Simulation summary

layered hexagonal (held flat) AlN with Lu on 8.33% of the cation sites (clamped to the wurtzite phase's (0001) plane at +2% biaxial strain, one quasi-random Al44Lu4N48 cell) was studied in r2SCAN+rVV10 (remark: not checked against measurements), where its total energy difference with respect to the wurtzite-phase film equals 259.7 meV per formula unit.
Within r²SCAN, an O atom (bonded to 1 Ga and 2 Zn; 3.88 Å from the defect) at an O vacancy holding one H (charge +1; as H on metal; the missing O was bonded to 1 Ga and 3 Zn; nearest metals Ga at 1.8 Å, Zn at 1.9 Å, Zn at 2.9 Å, Zn at 3.1 Å and Ga at 3.3 Å) in a-InGaZnO4 obtained at a quenching rate of 3 K ps⁻¹ (remark: such values missed their lab check; a learned potential made the glass; includes a lasting rearrangement of the glass) is found to have an electric quadrupole coupling constant C_Q of the O-17 nucleus of 3.10 MHz and a ηQ of 0.88.
Arsenic incorporated on the magnesium sublattice in MgAl2O4 spinel was studied in G₀W₀@r2SCAN + r2SCAN relaxation energies (remark: an unsure finite-size correction; the host's gap may be too narrow; not converged with the cell's size; not checked against measurements), where its (3+/+) defect level above the top of the valence band equals 3.61 eV.
Within HSE, O vacancy decorated with 2 Cl atoms near the amorphous Al2O3/amorphous InGaZnO4 interface (depth in a-Al2O3 = 0.6 Å, relative to interface 1) (remark: one site in one model; a lower structure may be missing; not checked against measurements) is found to have a total detachment energy of 2 Cl to free atoms at unchanged charge state +2 of 0.47 eV, an energy released on binding 2 free Cl atoms, for EF = E_VBM of amorphous InGaZnO4 of 0.47 eV, an Eb relative to 2 free Cl atoms (positive if bound), EF at midgap of a-InGaZnO4 of 1.20 eV and a binding energy against dissociation into 2 free Cl atoms (positive = bound), at EF = EC of amorphous InGaZnO4 of 3.83 eV.
Within HISS, oxygen vacancy in amorphous mixed In–Ga oxide, metal ratio In:Ga = 2:1 (structure 5, 180 atoms per cell) (remark: a learned potential made the glass; not checked against measurements; corrected for the glass's own relaxation) is found to have an Ec − E(+2/0), lowest-energy site for each charge state of -0.25 eV.
Within ωB97M-V/SMD//B3LYP-D4, the aqueous reaction HF + SiHF2(GeH3) → SiF3(GeH3) + H2 (undissociated molecules at 1 mol/L in pure water, no explicit solvent) (remark: checked against only a few measurements; the continuum hydrates HF too weakly) is found to have a reaction Gibbs energy ΔrG at 25 °C of -121.8 kJ mol⁻¹ and a reaction electronic energy of -118.0 kJ mol⁻¹.
Co substituting for Si at the asymmetric 61.9° grain boundary (1 -5 5)/(-7 -1 1) (Σ17) in fluorite CoSi2 (energetically preferred among the arrangements tried, N_antisite/A = 1.98 nm⁻²) was studied in r2SCAN + Landauer transport (remark: this method missed its lab check on pure metals' clean boundaries; may depend on the cell's size; without spin, though a magnetic state lies lower; may not be converged), where its resistance–area product (RA) equals 2.99 fΩ m², its mean electron reflectivity seen from the (1 -5 5) grain equals 70.5 %, its mean electron reflectivity seen from the (-7 -1 1) grain equals 70.2 % and its conductance per area from the Landauer formula equals 0.2357 ×10¹⁵ S/m².
A Cl atom (in BCl2; bonded to B; one of 2 alike) of the adsorbed product of the step Si-H* + BCl3 → Si-BCl2* + HCl on dimerized Si(100) (2×1) with a monolayer of H, one on each dimer atom (adsorbate coverage of 0.85 per nm²) was studied in PBEsol ΔSCF on r2SCAN+rVV10 geometries (remark: its lab check passed, but had no case like this; the product may have lower forms), where its Cl 2p3/2 core-level binding energy (CLBE, from the surface's pre-adsorption vacuum level, aligned to one measured peak) equals 204.65 eV.
Within ωB97M-V/SMD//B3LYP-D4, the intermediate in the aqueous cleavage of the Si-Cl bond of Si(OSiH3)2(OH)-Cl (a cluster model of SiO2 with leftover Cl) by HF (3 further explicit waters, etchant at 1 mol/L, associative path; at this point: adduct) is found to have a WBI of the Si–Cl bond to the leaving group of 0.52, an intrinsic atomic orbital (IAO) charge on the Si center of 1.81 e, an intrinsic atomic orbital (IAO) charge of the departing chlorine of -0.59 e and a WBI(Si–F, new bond) of 0.47.
wz-AlN with Ge and compensating vacancies on 6.25% and 2.08% of the cation lattice sites, respectively (zero stress, one Al44Ge3N48 special quasirandom structure (SQS)) was studied in HSE (remark: not checked against measurements), where its unit-cell parameter a equals 3.110 angstrom and its c-axis lattice constant equals 4.976 angstrom.
The removal of one surface atom as AlBr3(g) on Br adsorbed on clean Al(110), coverage 8.9 nm⁻² (in-plane supercell area: 0.90 nm2) was studied in rev-vdW-DF2//r2SCAN+rVV10 (remark: not checked against measurements; a rebuilt layer, which a real surface needn't reach; an upper bound), where its ΔE_removal at the most favorable site found, with any ligands drawn from the surface equals 1.19 eV.
Within ωB97M-V//ωB97X-D3(BJ), the gas-phase dissociative ionization e⁻ + InMe3(SMe2) → InMe2(SMe2)⁺ + CH3 + 2 e⁻ (remark: not checked against measurements) is found to have a thermochemical threshold at 0 K of 7.87 eV.
the gas-phase reaction CH3C(CH2)OH → CH2CCH2 + H2O was studied in r2SCAN+rVV10//PBE0-D3(BJ) (remark: the same calculation in ωB97M-V missed its lab check on main-group barriers), where its activation enthalpy of an individual reaction step at 298 K equals 314.8 kJ mol⁻¹.
Within RPBE on r2SCAN geometries, Mo-site Ag at the energy barrier top for 1/2[1-11] shear on (110) in Mo (No. 229) (remark: not checked against measurements) is found to have a ΔE_seg (site adjacent to the fault plane, nearest position, negative = segregation favored) of -0.802 eV.
gaseous AlCl3(NHMe2) (name: trichloro(dimethylamine)aluminium) was studied in ωB97M-V//ωB97X-D3(BJ) (remark: not checked against measurements), where its vertical ionization potential equals 10.82 eV and its adiabatic IP (cation fragments into a weakly bound complex) equals 9.64 eV.
the gas-phase dissociative electron attachment e⁻ + Mo(iPrCp)H → Mo(iPrCp) + H⁻ was studied in B2GP-PLYP-D3(BJ)//ωB97X-D3(BJ) (remark: not checked against measurements; a ground state's spin is unsure), where its thermochemical threshold at 0 K equals 2.74 eV.
Within BEEF-vdW on rev-vdW-DF2 geometries, an ordered monolayer of the thiol C8H18S (R-SH → RS* + ½ H2, R = octyl) on bare Cu(100) (5.26 molecules per nm², 2 per cell) (remark: not checked against measurements) is found to have a substrate work function before coating of 4.74 eV.
monoclinic (P21/c) Hf0.5Zr0.5O2 with Ga on 6.25% of the cation sites and compensating vacancies on 1.56% of the O sites (clamped to the polar phase's (111) plane at -1% biaxial strain, in its own lowest orientation, one quasi-random Hf15Zr15Ga2O63 cell) was studied in r2SCAN+rVV10 (remark: the monoclinic phase is strongly distorted), where its effective coordination number of gallium equals 4.4, its average length of bonds to Ga equals 1.910 angstrom, its effective coordination number of hafnium equals 6.3, its average length of bonds to Hf equals 2.112 angstrom, its effective coordination number of zirconium equals 6.2 and its average length of bonds to Zr equals 2.123 angstrom.
Within r²SCAN, an O atom (bonded to 1 Ga and 2 Zn at 1.79 to 1.95 Å) in amorphous InGaZnO_x (In/Ga/Zn molar ratio 1/3/6) (defect-free quenched configuration #1) (remark: such values missed their lab check; a learned potential made the glass) is found to have an electric quadrupole coupling constant C_Q of the O-17 nucleus of 5.36 MHz and a ηQ of 0.40.
The reaction O-H* + Mo(NtBu)2(NMe2)2 → O-Mo(NtBu)2(NMe2)* + HNMe2 (Mo(NtBu)2(NMe2)2 = bis(tert-butylimido)bis(dimethylamido)molybdenum) at a full inhibitor layer of acetic acid (bound by AcOH + OH* → C2H3O2* + H2O; 3.4 per nm²) on amorphous SiO2 surface with an OH density of 4.1 nm⁻² (1.45 nm² periodic slab model) was studied in HSE06-D3(BJ)//r2SCAN+rVV10 (remark: not checked against measurements; an unconfirmed saddle; one patch of a glass that a learned potential made; the slab has a lower form), where its transition-state level, with the zero of energy at the separated reactants equals -0.14 eV and its surface reaction barrier starting from the adsorbed state equals 0.79 eV.
Within RPBE//rev-vdW-DF2, CHCHO on Rh(211) (remark: the same calculation in rev-vdW-DF2 missed its lab check) is found to have a formation energy referenced to gas-phase CH4, H2O and H2 of 2.90 eV.
Within r2SCAN with semicore states, an In atom (bonded to 6 O at 2.12 to 2.30 Å) in a-InZnO (In:Zn = 1:1) (defect-free quenched configuration #4) (remark: such values missed their lab check, which had only other elements; a learned potential made the glass) is found to have a ¹¹⁵In nuclear quadrupole coupling constant (C_Q) of -153 MHz.
A surface Al atom (bonded to 3 N, and to N of the adsorbate; 0.1 Å below the adsorbate-free surface's top heavy atom) beside reacted SiMe3(NMe2) (split into C4H12NSi (on Al and N) and CH3 (on Al)) on clean (10-10)-oriented AlN surface (adsorbate coverage of 1.08 per nm²) was studied in r2SCAN+rVV10 (remark: other products may be lower), where its minimum Al–N bond length equals 1.78 angstrom, its Al-N bond length (max) equals 1.88 angstrom and its distance from surface Al to the bonded N atom of the adsorbate equals 2.00 angstrom.
Complex of one Al atom on an Li site and one Li vacancy in Al3Li (No. 221) was studied in r2SCAN + transition-state theory with r2SCAN vibrations (remark: this method missed its lab check on diffusion in compounds), where its log10(D_defect / cm² s⁻¹) at 300 °C equals -13.1.
Within a collision-limit estimate on ωB97M(2)//PBE0-D3(BJ), the gas-phase reaction Co(MeCp)(CO)2 → Co(CO)2 + MeCp (remark: not checked against measurements; far from the other functionals) is found to have an upper bound on log10(k∞/s⁻¹) at 200 °C of -32.5, an upper bound on log10(k∞/s⁻¹) at 300 °C of -23.3 and an upper bound on log10(k∞/s⁻¹) at 400 °C of -16.9.
An interstitial oxygen atom in zinc-blende AlAs (at the lowest point of the migration energy curve) was studied in DD-r2SCAN (remark: a rival form or path lies close; not checked against measurements), where its defect relaxation volume for q = 0 equals 12.9 Å3.
A surface Al atom (bonded to 6 Ni and 4 Al, and to C of the adsorbate; level with the adsorbate-free surface's top heavy atom) beside reacted InMe3 (split into C2H6In (on Al and Ni) and CH3 (on Al and Ni)) on clean (110)-oriented NiAl surface (adsorbate coverage of 1.08 per nm²) was studied in r2SCAN ΔSCF on r2SCAN+rVV10 geometries (remark: its lab check passed, but had no case like this; its calibration, in a metal, may not carry over; other products may be lower), where its EB(Al 2p3/2) (EF = 0, calibrated to one experimental line) equals 72.67 eV.
Within LAK on r2SCAN geometries, an O atom (bonded to 1 In and 2 Ga; 3.93 Å from the defect) at an O vacancy holding one H (charge +1; as H on metal; the missing O was bonded to 1 In and 2 Ga; nearest metals Ga at 1.8 Å, Ga at 2.2 Å, In at 2.5 Å, Ga at 2.8 Å and In at 3.6 Å) in a-InGaO (In:Ga = 1:1) (remark: such values missed their lab check; a learned potential made the glass) is found to have an electric quadrupole coupling constant C_Q of the O-17 nucleus of 5.75 MHz.
ion-pair production in the gas phase (e + InCl3(CO) → InCl2(CO)⁺ + Cl⁻ + e) was studied in ωB97M-V//ωB97X-D3(BJ) (remark: not checked against measurements), where its thermochemical threshold at 0 K equals 7.87 eV.
Within RPBE + a wind-force scattering model, the jump of one host Si atom into a neighboring Si vacancy in Ni3Si (Pm-3m) (3.46 Å jump with fractional vector 1, 0, 0) (remark: the same calculation in r2SCAN missed its lab check; may be far off, as the crystal has few carriers; not relaxed in its magnetic state; the calculated sign isn't robust; its sign is often wrong in transition metals) is found to have an electron-wind coefficient K = Z*_wind ρ for current along the jump (negative for a push along the electron flow) of 54 μΩ-cm.
the gas-phase dissociative electron attachment e⁻ + SeMe(SH) → Se(SH)⁻ + CH3 was studied in CCSD(T)//ωB97X-D3(BJ) (remark: not checked against measurements), where its thermochemical threshold at 0 K equals 0.40 eV.
Within HSE06 ΔSCF on r2SCAN+rVV10 geometries, a C atom (bonded to 3 H and N; one of 4 alike) of intact adsorbed Hf(NEtMe)4 on bare α-Al2O3(0001) (coverage 0.73 per nm²) (remark: its lab check passed, but had no case like this) is found to have a C 1s core-level binding energy (CLBE, from the surface's pre-adsorption vacuum level, aligned to one measured peak) of 290.38 eV.